Computed values

Calculations on the reaction HfNI2* → HfI2* + N* on Hf/N-terminated HfN(100) with optB88-vdW//rev-vdW-DF2 (remark: this method puts whole depositions too far uphill) yield a reaction energy with each species adsorbed separately of 2.48 eV. With optB88-vdW//rev-vdW-DF2, we obtain for the reaction Ta(NH2)Cp(CO)3* → Ta(NH2)Cp(CO)2* + CO* on N-terminated ε-TaN(10-11) (remark: this method puts whole depositions too far uphill) a reaction energy with each species adsorbed separately of -1.41 eV. Calculations on the reaction GeH3SiH3(g) → GeH3* + SiH3* (dissociative adsorption) at neighbouring atoms of two dimers in one row (bare Si and bare Si) on Si(001)-(2×1) with all other surface sites capped by H (cell cross-section 2.36 nm² parallel to the surface) with HSE06-D3(BJ)//r2SCAN+rVV10 (remark: not checked against measurements; other bonds change too; the product isn't quite the equation's) yield a product energy referenced to the separated reactants of -1.56 eV. With RPBE//rev-vdW-DF2, we obtain for the dissociation step *RuCl(CO)2 → *RuCl(CO) + *CO on the (110) facet of RuAl terminated by both Al and Ru (remark: this method puts whole depositions too far uphill) a reaction energy with each species adsorbed separately of -0.32 eV. With r2SCAN+rVV10//rev-vdW-DF2, we obtain for the reaction Ti(N(CH3)2)4* → Ti(CH3NCH2)(N(CH3)2)3* + H* on Si/Ti-terminated Ti5Si3(0001) (remark: this method puts whole depositions too far uphill; run without spin, with rev-vdW-DF2's change with spin added; the program warned about an electronic state) a reaction energy with each species adsorbed separately of -1.13 eV. Calculations on the reaction SiH4* → SiH3* + H* on Si-terminated tetragonal MoSi2(112) precovered with 6.5 Br per nm² (1.24 nm² cell) with optB88-vdW//rev-vdW-DF2 (remark: not checked against measurements; the surface itself rearranges; the layer rearranges into a higher form than its reference, and a lower one may exist; the layer has a lower arrangement that the search missed) yield a reaction energy with each species adsorbed separately of 0.08 eV. Calculations on the reaction NiCl2* + SiH3* → NiCl* + SiH3Cl* on Ni/Si-terminated NiSi(010) (axes b < a < c) with rev-vdW-DF2 (remark: this method puts whole depositions too far uphill; a pose with a barely broken bond is lower) yield a reaction energy with each species adsorbed separately of -0.02 eV. With optB88-vdW//rev-vdW-DF2, we obtain for the reaction Cu(acac)2* → Cu(acac)* + acac* on Al/Cu-terminated η2-CuAl(001) (axes b < c < a) (acac: acetylacetonate) (remark: this method puts whole depositions too far uphill) a reaction energy with each species adsorbed separately of -1.19 eV. With rev-vdW-DF2, we obtain for Si2H6* → 2 SiH3* on F-precovered Ru(0001) (11.8 F/nm²) (1.02 nm² of surface per periodic cell) (remark: not checked against measurements; it may split as it lands; an adsorbed state may be short-lived) a reaction energy with each species adsorbed separately of -0.59 eV. Calculations on the surface reaction Ti(CH3)Cl3* + SiH3* → Ti(CH3)Cl2* + SiH3Cl* on an Si/Ti-terminated (131) slab of the C54 polymorph of TiSi2 (axes a < b < c) with r2SCAN+rVV10//rev-vdW-DF2 (remark: this method puts whole depositions too far uphill) yield a reaction energy with each species adsorbed separately of 0.25 eV. With r2SCAN+rVV10, we obtain for the reaction In(CH3)3(g) + H* → In(CH3)2* + CH4(g) (exchange with a surface group; the molecule's C atom bonds to the surface group's H atom, and the rest of the molecule stays on the surface) at a surface In atom on H-terminated InN(0001) (H adatoms at 0.75 per surface atom, 1.30 nm² cell) (remark: not checked against measurements; a carrier lies partly on the slab's underside; its electronic state is in doubt; other bonds change too; the product isn't quite the equation's) an overall reaction energy, from separated reactants to separated products of -1.73 eV and an energy needed to release the adsorbed product into the gas phase of 0.19 eV. Calculations on the ligand transfer F* + SiCl4 → Cl* + SiFCl3, which hands Cl to a top In atom (originally bonded to 6 F; already with 2 Cl in place of as many F) on InF3 (01-12) surface (simulation cell with a 1.17 nm² cross-section parallel to the surface) with r2SCAN+rVV10 (remark: not checked against measurements; a state may be metastable) yield a ΔE_rxn (separated reactants → separated products, lowest-energy surface configuration found) of -0.44 eV. Calculations on the reaction Si-OH + HBr → Si-Br + H2O of one molecule with one Si-OH bond in amorphous SiO2 with one OH group to six Si (modelled as Si36O75H6) (at one 1.61 Å bond picked as typical, with the attacked Si bonded to 4 O, and the leaving O to 1 H and 1 Si at an angle of 121° to the bond) with PBE0-D3(BJ) on r2SCAN+rVV10 geometries (remark: the same calculation in r2SCAN+rVV10 missed its lab check on reaction energies; the glass is a bond-switching model; includes a lasting rearrangement of the glass) yield a reaction energy E_rxn (w.r.t. the isolated molecule and bare glass, by-product outgassed, negative if downhill) of 0.58 eV. Calculations on the reaction SiH2CH3* → SiH2* + CH3* (decomposition of an adsorbed fragment; the group's CH3 moves to a surface Si atom that is two bonds from its site, and its Si atom bonds to a surface Ge atom that is two bonds from its site) at the two atoms of one dimer (Si-SiH2CH3 and Si-H) on otherwise clean Si0.5Ge0.5(001)-2×1, strained to the lattice of Si (−2.0%) (2.36 nm² cell) with r2SCAN+rVV10 (remark: not checked against measurements; one random arrangement of the alloy; the reference surface relaxed to a lower form) yield an E_rxn to the product, at the best site located of -0.54 eV. Calculations on the etch step *OH + *OH → *O + H2O(g) (H2O forming from OH and a neighbouring OH; once the site has reacted with 2 HCl) on (001)-oriented tetragonal SrTiO3 with a clean TiO2-terminated surface (simulation cell with a 1.21 nm² cross-section parallel to the surface) with ωB97M-V//r2SCAN+rVV10 (remark: not checked against measurements; the initial surface may have a lower form) yield a ΔE_rxn including desorption of the products of 2.13 eV and a reaction energy to the adsorbed products, before desorption of 0.78 eV. Calculations on the reaction Sc(Me-amd)(Cp)* → Sc(Me-amd)* + (Cp)* on Sc/Si-terminated ScSi(010) (axes c < a < b) (Me-amd: N,N'-dimethylacetamidinate) with r2SCAN+rVV10//rev-vdW-DF2 (remark: this method puts whole depositions too far uphill) yield a reaction energy with each species adsorbed separately of 1.19 eV.